Simulation summary

NbC (No. 225), vacancy-assisted gold migration, substitutional on the Nb site, paired with V_Nb | r2SCAN (remark: not checked against measurements; the host rearranges differently round the pair and the lone vacancy) | solute–vacancy binding enthalpy at 0 K (positive when the pair is bound): 1.09 eV
AlMo3 (No. 223), vacancy-assisted vanadium migration, substitutional on the Mo site, paired with V_Mo | PBEsol on r2SCAN geometries (remark: not checked against measurements) | solute–vacancy binding enthalpy at 0 K (positive when the pair is bound): -0.03 eV
Ni2Si (No. 62), vacancy-assisted niobium migration, substitutional on the Ni site, paired with a Ni vacancy, b < a < c setting | RPBE on r2SCAN geometries (remark: not checked against measurements) | solute–vacancy binding enthalpy at 0 K (positive when the pair is bound): 0.21 eV
TiSi2 (No. 63), vacancy-assisted magnesium migration, substituting for Si, with an Si vacancy partner, cell setting a < c < b | PBEsol on r2SCAN geometries (remark: not checked against measurements) | solute–vacancy binding enthalpy at 0 K (positive when the pair is bound): 0.07 eV
TiC (No. 225), vacancy-assisted palladium migration, substitutional on the C site, paired with V_C | r2SCAN (remark: not checked against measurements) | solute–vacancy binding enthalpy at 0 K (positive when the pair is bound): 0.11 eV
NbN (No. 187), vacancy-assisted manganese migration, substitutional on the N site, paired with V_N | PBEsol on r2SCAN geometries (remark: not checked against measurements) | solute–vacancy binding enthalpy at 0 K (positive when the pair is bound): 0.66 eV
ZrN (No. 225), vacancy-assisted rhodium migration, substitutional on the Zr site, paired with V_Zr | optB86b-vdW on r2SCAN geometries (remark: not checked against measurements) | solute–vacancy binding enthalpy at 0 K (positive when the pair is bound): -0.01 eV
TiN (No. 225), vacancy-assisted cadmium migration, substitutional on the Ti site, paired with V_Ti | optB86b-vdW on r2SCAN geometries (remark: not checked against measurements) | solute–vacancy binding enthalpy at 0 K (positive when the pair is bound): 0.03 eV
MoN (Pnma), In migration by the vacancy mechanism, on Mo's site, paired with a vacancy of Mo, axes b < c < a | RPBE on r2SCAN geometries (remark: not checked against measurements; the perfect host can distort, which makes this less sure; a structure wasn't relaxed in its final electronic state) | solute–vacancy binding enthalpy at 0 K (positive when the pair is bound): 0.91 eV
Ta2C (No. 164), vacancy-assisted bismuth migration, substitutional on the Ta site, paired with V_Ta | RPBE on r2SCAN geometries (remark: not checked against measurements) | solute–vacancy binding enthalpy at 0 K (positive when the pair is bound): 2.64 eV
AlV2C (No. 194), vacancy-assisted sodium migration, substitutional on the Al site, paired with V_Al | optB86b-vdW on r2SCAN geometries (remark: not checked against measurements) | solute–vacancy binding enthalpy at 0 K (positive when the pair is bound): -0.07 eV
Al3Ni2 (No. 164), vacancy-assisted hafnium migration, starting from Hf_Ni + V_Ni, lowest-energy pair with Hf moved to the Al site | r2SCAN (remark: not checked against measurements; may not be converged with the cell's size; the host rearranges differently round the pair and the lone vacancy) | solute–vacancy binding enthalpy at 0 K (positive when the pair is bound): 1.84 eV
Ti3SiC2 (P63/mmc), Ta migration by the vacancy mechanism, starting from Ta on Si's site and a vacancy of Si, whose lowest pair has Ta moved to Ti's site | optB86b-vdW on r2SCAN geometries (remark: not checked against measurements; the host rearranges differently round the pair and the lone vacancy) | solute–vacancy binding enthalpy at 0 K (positive when the pair is bound): 0.02 eV
TaC (No. 225), vacancy-assisted palladium migration, substitutional on the C site, paired with V_C | optB86b-vdW on r2SCAN geometries (remark: not checked against measurements) | solute–vacancy binding enthalpy at 0 K (positive when the pair is bound): 0.12 eV
RuSi (No. 221), vacancy-assisted silver migration, substitutional on the Ru site, paired with V_Ru | PBEsol on r2SCAN geometries (remark: not checked against measurements; may not be converged with the cell's size) | solute–vacancy binding enthalpy at 0 K (positive when the pair is bound): 0.32 eV
MoP (No. 187), vacancy-assisted zirconium migration, substitutional on the Mo site, paired with V_Mo | optB86b-vdW on r2SCAN geometries (remark: not checked against measurements; a structure wasn't relaxed in its final electronic state) | solute–vacancy binding enthalpy at 0 K (positive when the pair is bound): 0.04 eV